| Crystal | Symmetry | System | Functional | Result |
|---|---|---|---|---|
| Cu₇GaSi₂ | I4/mmm | - | MACE-MPA-0 (machine-learned potential) | bulk modulus B0 112 GPa |
| beta-Al2TiO5 | Cmcm | Te substituting for Al, 1 in 12 | vdW-DF-cx | net spin magnetization integrated over the cell 0.999 μB; largest local spin magnetic moment μ_spin 0.550 μB |
| Ba3Au4 | R-3 | Pt substituting for Au (site 1 of 3), 1 in 16 | HISS | density of states within about 0.4 eV of the Fermi energy 0.444 states/eV per atom |
| NiAu4 | I4/m | (101) surface, 10.0 Å film | DFT (PBEsol) | WF 5.14 eV |